DFT results

Crystal  Symmetry  System  Theory  Remark  Result
perovskite YVO3 (100) surface  Pnma, #62  8.4 Å thick film  hybrid DFT (HSE06)  -  average distance from each atom to its closest neighbor 2.001 Å; film thickness (nucleus to nucleus) 7.355 Å; minimum distance between any two atoms 1.857 Å
Ni9CuSi2  P4/mmm  neutral Ni vacancy (site 4 of 4), 48-atom cell  DFT (r2SCAN)  -  density of electronic states g(E) within roughly 0.4 eV on either side of the Fermi level 0.788 states/eV per atom; spin polarization ratio near the Fermi energy -44.17 %; total spin moment per cell 10.59 Bohr magnetons; largest local magnetic moment (spin contribution) 0.619 Bohr magnetons
Rb2VSe5 (001) surface  C2, #5  9.8 Å thick film  r²SCAN+rVV10  not the ground state  E_vac − E_VBM 4.28 eV
Ga3Al3NAs5  Pm  neutral Al-on-As antisite (site 1 of 5), 24-atom cell  r²SCAN+SOC  -  density of electronic states g(E) within roughly 0.4 eV on either side of the Fermi level 0.170 states/eV per atom
IrNi2Sb6  P-31m  -  DFT (PBEsol)  -  B0 110 GPa
BaPt2Sb2  C2/m, #12  neutral V_Sb defect (4-fold site), 40-site supercell, all Δμ = 0 relative to the elemental phases  rev-vdW-DF2  doubtful: it includes the strain energy of another functional's geometry  E_form 1.14 eV
Y5Bi4Se (100) surface  I4/m, #87  9.7 Å thick film  DFT (r2SCAN)  -  work function Φ 3.50 eV
KNaSmNbO5  P4/nmm  (100) surface, 11.3 Å film  DFT (PBEsol)  -  work function Φ 2.85 eV
ordered LaPd3Sn0.5Ge0.5  C2/m, #12  -  hybrid DFT (HSE06)  -  ΔEf -0.88 eV per atom
Ru8GeSi7  P4/mmm  -  DFT (r2SCAN)  -  density of electronic states g(E) within roughly 0.4 eV on either side of the Fermi level 0.152 states/eV per atom
MnGeSe4  P2/m  sheet, 2 layers  r²SCAN+rVV10  -  cleavage energy 0.31 J m-2
MgNiSi (010) surface  Pnma, #62  5.9 Å thick film  hybrid DFT (HSE06)  -  work function Φ 4.28 eV
V2Co2Zn  P4/mbm, #127  -  DFT (r2SCAN)  -  density of electronic states g(E) within roughly 0.2 eV on either side of the Fermi level 0.676 states/eV per atom; G_VRH 70.54 GPa; Young's modulus (Voigt–Reuss–Hill average) 189.9 GPa; elastic constant C11 269.5 GPa; elastic constant C12 167.6 GPa; elastic constant C13 168.3 GPa
Ba2SrAu6  P6/mmm  (10-10) surface, 21.4 Å film  DFT (r2SCAN)  -  average distance from each atom to its closest neighbor 2.967 Å; film thickness (nucleus to nucleus) 19.14 Å; minimum distance between any two atoms 2.737 Å
HfMoAs  P-62m  (10-10) surface, 12.2 Å film  hybrid DFT (HSE06)  -  calculated VBM–CBM gap 0.00 eV
EuIrAl4Si2  P4/mmm, #123  Mn_Ir defect, substitution level 1/4  hybrid DFT (HSE06)  doubtful: it includes the strain energy of another functional's geometry  substitution energy E_sub 4.54 eV
ZrSSe  Pnma  -  PET-MAD-S 1.6 (machine-learned potential)  -  ΔEf -1.64 eV per atom
CaSb3  C2/m, #12  -  DFT (r2SCAN)  -  lattice constant a 9.781 Å; b 8.471 Å; c lattice constant 6.377 Å
Ru2Co11NiZn2  I4/mmm, #139  -  MACE-MPA-0 (machine-learned potential)  -  B0 181 GPa
InGaBSb3  Imm2, #44  -  DFT (PBEsol)  -  average volume per atom 26.4 Å3/atom
YInV2O8  I-4m2  Ti substituting for V (site 2 of 2), 1 in 8  DFT (PBEsol)  -  total spin moment per cell 0.975 Bohr magnetons; largest local magnetic moment (spin contribution) 0.131 Bohr magnetons
VCoNi3Si7  Amm2  -  PBEsol+DMFT  -  long-time d-shell moment in the paramagnet (maximum over sites) 0.483 Bohr magnetons; largest unscreened (instantaneous) d-shell local moment 1.982 Bohr magnetons
ordered Mg0.5Cd2.5La4Ge  I4/mmm, #139  -  DFT (PBEsol)  -  average volume per atom 28.0 Å3/atom
AuCr4GaS8  F-43m, #216  neutral V_S defect (next to 1 Au and 3 Cr), supercell size: 28 atoms  DFT (r2SCAN)  not the ground state; doubtful: the moment doesn't fit the electron count, so bands are partly filled on this k-mesh  total spin moment per cell 25.65 Bohr magnetons; largest local magnetic moment (spin contribution) 3.243 Bohr magnetons
Sr2GeO4  Fddd  (010) surface, 13.0 Å film  DFT (PBEsol)  -  γ_surf 0.99 J m-2
Sr2CuGe2  -  (010) film, about 9 Å thick (on the ordered crystal's own axes)  HSEsol  -  calculated VBM–CBM gap 0.00 eV
ordered Y2Si0.5Ge0.5Te  P2/m, #10  As_Te defect (site 1 of 2), substitution level 1/8  DFT (r2SCAN)  -  lattice constant a 7.322 Å; b 4.221 Å; c lattice constant 7.476 Å; average bond length at the dopant site (6 nearest neighbors) 3.006 Å; relative change in volume per atom -1.424 %
BaMoF6 (11-20) surface  R-3m, #166  11.2 Å thick film  hybrid DFT (HSE06)  -  magnetic moment 0.25 μ_B/atom
ordered W0.8Mo0.2S1.4Se0.6  Cm, #8  neutral V_W defect (site 2 of 4), supercell size: 30 atoms  HISS  doubtful  total spin moment per cell 0.500 Bohr magnetons; largest local magnetic moment (spin contribution) 0.176 Bohr magnetons
Co2Ni7  -  (11-20) surface slab, roughly 8 Å in thickness, a {211} face of the cubic parent, outermost nickel substituted with iron  hybrid DFT (HSE06)  -  density of electronic states g(E) within roughly 0.2 eV on either side of the Fermi level 0.210 states/eV per atom; spin polarization ratio near the Fermi energy 6.64 %; largest local magnetic moment (spin contribution) 3.336 Bohr magnetons
Ge6SiC  R3m, #160  -  SOGGA11  -  density of electronic states g(E) within roughly 0.4 eV on either side of the Fermi level 0.119 states/eV per atom
ordered Mg0.5Cd0.5S0.5Se0.5 (010) surface  Cm, #8  6.3 Å thick film  PET-OMAD-S (machine-learned potential)  -  γ_surf 0.44 J m-2